DFT results

a Ga vacancy with added H near the interface of amorphous SiO2 on amorphous InGaZnO4, 2.6 Å into the amorphous InGaZnO4 from interface 1 by DFT (r2SCAN) (remark: one site in one model; includes a wider rearrangement of the stack; not checked against measurements) => binding energy (positive if bound) relative to interstitial H 6.0 Å into the amorphous InGaZnO4 (Fermi level at mid-gap of amorphous InGaZnO4) 0.88 eV, binding energy (positive if bound) relative to interstitial H 6.0 Å into the amorphous InGaZnO4 (Fermi level at the CBM of amorphous InGaZnO4) 0.88 eV